Simulation summary

[r2SCAN meta-GGA] witherite (barium carbonate): elastic constant (C44) = 27.9 GPa, elastic constant (C55) = 26.5 GPa, elastic constant (C66) = 22.8 GPa
[r²SCAN+U+rVV10] LiWCl6 (P1): elastic constant (C45) = 0.5 GPa, elastic constant (C46) = 1.1 GPa, elastic constant (C56) = 1.5 GPa
[r²SCAN+rVV10] SrLaAsS (R3m): elastic constant (C11) = 110 GPa, elastic constant (C12) = 32.2 GPa, elastic constant (C13) = 38.8 GPa, elastic constant (C33) = 91.3 GPa, elastic constant (C44) = 45.2 GPa, elastic constant (C14) = 11.4 GPa
[r2SCAN meta-GGA] MnScAlS4 (Imma): elastic constant (C11) = 141 GPa, elastic constant (C12) = 48.3 GPa, elastic constant (C13) = 66.5 GPa, elastic constant (C22) = 148 GPa, elastic constant (C23) = 64.0 GPa, elastic constant (C33) = 122 GPa
[r2SCAN meta-GGA] LaCo2SiC (Cmcm): elastic constant (C11) = 255 GPa, elastic constant (C12) = 67.5 GPa, elastic constant (C13) = 109 GPa, elastic constant (C22) = 284 GPa, elastic constant (C23) = 50.6 GPa, elastic constant (C33) = 254 GPa
[r2SCAN meta-GGA] La2PdO5 (I4/m): elastic constant (C11) = 243 GPa, elastic constant (C12) = 103 GPa, elastic constant (C13) = 79.9 GPa, elastic constant (C33) = 168 GPa, elastic constant (C44) = 42.3 GPa, elastic constant (C66) = 61.0 GPa
[r2SCAN meta-GGA] Li2PbMg3O6 (C2/m): elastic constant (C46) = -16.6 GPa
[r²SCAN+rVV10] KYMgBr6 (P-31c): elastic constant (C11) = 38.7 GPa, elastic constant (C12) = 19.0 GPa, elastic constant (C13) = 12.3 GPa, elastic constant (C33) = 16.5 GPa, elastic constant (C44) = 8.5 GPa, elastic constant (C15) = 4.6 GPa
[r2SCAN meta-GGA] Ti5Co4Ag (P4/mmm): elastic constant (C11) = 246 GPa, elastic constant (C12) = 85.1 GPa, elastic constant (C13) = 112 GPa, elastic constant (C33) = 208 GPa, elastic constant (C44) = 77.8 GPa, elastic constant (C66) = 73.9 GPa
[r2SCAN meta-GGA] Ti5VC6 (C2/m): elastic constant (C11) = 542 GPa, elastic constant (C12) = 138 GPa, elastic constant (C13) = 139 GPa, elastic constant (C22) = 543 GPa, elastic constant (C23) = 140 GPa, elastic constant (C33) = 540 GPa
[r²SCAN+rVV10] Sr2MgRh (R3m): elastic constant (C11) = 47.1 GPa, elastic constant (C12) = 32.4 GPa, elastic constant (C13) = 10.5 GPa, elastic constant (C33) = 23.2 GPa, elastic constant (C44) = 6.0 GPa, elastic constant (C14) = 1.9 GPa
[r²SCAN+U] GaCrF4 (C2/c): elastic constant (C11) = 72.8 GPa, elastic constant (C12) = 15.6 GPa, elastic constant (C13) = 22.9 GPa, elastic constant (C22) = 70.6 GPa, elastic constant (C23) = 31.2 GPa, elastic constant (C33) = 73.1 GPa
[r2SCAN meta-GGA] Cu2CdGeSe4 (copper cadmium germanium selenide) (Pc): elastic constant (C44) = 22.9 GPa, elastic constant (C55) = 20.6 GPa, elastic constant (C66) = 20.5 GPa, elastic constant (C15) = -0.3 GPa, elastic constant (C25) = -0.2 GPa, elastic constant (C35) = 1.1 GPa
[r2SCAN meta-GGA] MgIn5 (Cmmm) (remark: elastically unstable): elastic constant (C11) = 55.7 GPa, elastic constant (C12) = 39.6 GPa, elastic constant (C13) = 38.8 GPa, elastic constant (C22) = 49.3 GPa, elastic constant (C23) = 43.1 GPa, elastic constant (C33) = 50.6 GPa
[r²SCAN+rVV10] C7H5Cl2FN2O3 (P-1): elastic constant (C44) = 9.8 GPa, elastic constant (C55) = 6.7 GPa, elastic constant (C66) = 7.4 GPa, elastic constant (C14) = -4.9 GPa, elastic constant (C15) = 3.1 GPa, elastic constant (C16) = -3.2 GPa
[r²SCAN+U] TiVO4 (Pm): elastic constant (C44) = 36.3 GPa, elastic constant (C55) = 71.3 GPa, elastic constant (C66) = 62.6 GPa, elastic constant (C15) = -1.9 GPa, elastic constant (C25) = -3.4 GPa, elastic constant (C35) = -10.4 GPa
[r2SCAN meta-GGA] Na3SrB5O10 (P-1): elastic constant (C24) = 6.6 GPa, elastic constant (C25) = 8.2 GPa, elastic constant (C26) = -3.6 GPa, elastic constant (C34) = 15.3 GPa, elastic constant (C35) = 17.8 GPa, elastic constant (C36) = 11.5 GPa
[r2SCAN meta-GGA] ZrCoBC (P4/nmm): elastic constant (C11) = 411 GPa, elastic constant (C12) = 165 GPa, elastic constant (C13) = 153 GPa, elastic constant (C33) = 421 GPa, elastic constant (C44) = 113 GPa, elastic constant (C66) = 191 GPa
[r2SCAN meta-GGA] Y5Ag (C2/m): elastic constant (C44) = 32.7 GPa, elastic constant (C55) = 25.5 GPa, elastic constant (C66) = 28.5 GPa, elastic constant (C15) = -4.8 GPa, elastic constant (C25) = -3.3 GPa, elastic constant (C35) = 11.1 GPa
[r2SCAN meta-GGA] YCu4Al8 (I4/mmm): elastic constant (C11) = 210 GPa, elastic constant (C12) = 69.9 GPa, elastic constant (C13) = 62.3 GPa, elastic constant (C33) = 214 GPa, elastic constant (C44) = 67.6 GPa, elastic constant (C66) = 81.8 GPa
[r2SCAN meta-GGA] NaZnHP2O7 (P-1): elastic constant (C11) = 112 GPa, elastic constant (C12) = 60.0 GPa, elastic constant (C13) = 26.9 GPa, elastic constant (C22) = 126 GPa, elastic constant (C23) = 38.6 GPa, elastic constant (C33) = 112 GPa
[r2SCAN meta-GGA] Sr2Cu2CoO2Se2 (I4/mmm): elastic constant (C11) = 173 GPa, elastic constant (C12) = 68.5 GPa, elastic constant (C13) = 54.7 GPa, elastic constant (C33) = 95.1 GPa, elastic constant (C44) = 29.6 GPa, elastic constant (C66) = 51.8 GPa
[r2SCAN meta-GGA] La2NiN (Cmcm): elastic constant (C44) = 35.2 GPa, elastic constant (C55) = 37.9 GPa, elastic constant (C66) = 30.9 GPa
[r²SCAN+rVV10] Y6Te2S (C2/m): elastic constant (C44) = 52.9 GPa, elastic constant (C55) = 25.2 GPa, elastic constant (C66) = 57.5 GPa, elastic constant (C15) = -7.2 GPa, elastic constant (C25) = -6.1 GPa, elastic constant (C35) = 10.4 GPa
[r2SCAN meta-GGA] Li4Al3Ge3O12Br (P-43n): elastic constant (C11) = 81.6 GPa, elastic constant (C12) = 42.6 GPa, elastic constant (C44) = 40.4 GPa
[r²SCAN+rVV10] C14H24Cu2O18 (P-1): elastic constant (C11) = 35.9 GPa, elastic constant (C12) = 12.4 GPa, elastic constant (C13) = 10.6 GPa, elastic constant (C22) = 34.3 GPa, elastic constant (C23) = 17.4 GPa, elastic constant (C33) = 68.3 GPa
[r2SCAN meta-GGA] CaAuSi (Imm2): elastic constant (C11) = 182 GPa, elastic constant (C12) = 42.9 GPa, elastic constant (C13) = 56.1 GPa, elastic constant (C22) = 119 GPa, elastic constant (C23) = 55.7 GPa, elastic constant (C33) = 158 GPa
[r2SCAN meta-GGA] PtGaSi (P4/nmm): elastic constant (C11) = 160 GPa, elastic constant (C12) = 134 GPa, elastic constant (C13) = 133 GPa, elastic constant (C33) = 160 GPa, elastic constant (C44) = 36.2 GPa, elastic constant (C66) = 16.9 GPa
[r2SCAN meta-GGA] AlAsO4 (aluminum arsenate) (I-4): elastic constant (C11) = 59.2 GPa, elastic constant (C12) = -14.0 GPa, elastic constant (C13) = 17.8 GPa, elastic constant (C33) = 52.9 GPa, elastic constant (C44) = 16.6 GPa, elastic constant (C66) = 19.3 GPa
[r2SCAN meta-GGA] Y5ZrRh6 (Immm): elastic constant (C11) = 171 GPa, elastic constant (C12) = 106 GPa, elastic constant (C13) = 92.9 GPa, elastic constant (C22) = 159 GPa, elastic constant (C23) = 108 GPa, elastic constant (C33) = 166 GPa
[r²SCAN+rVV10] C12H24CdCl6N4O2 (P-1): elastic constant (C45) = -3.0 GPa, elastic constant (C46) = -1.6 GPa, elastic constant (C56) = -1.7 GPa
[r2SCAN meta-GGA] Y2Ge2O7 (C2/m): elastic constant (C44) = 62.0 GPa, elastic constant (C55) = 67.2 GPa, elastic constant (C66) = 47.8 GPa, elastic constant (C15) = -12.1 GPa, elastic constant (C25) = 37.0 GPa, elastic constant (C35) = 13.7 GPa